First-principles data

According to r²SCAN+SOC, ordered Zn₀.₅Hg₀.₅Se in P3m1, #156 has a ΔE_f of -0.53 eV per atom.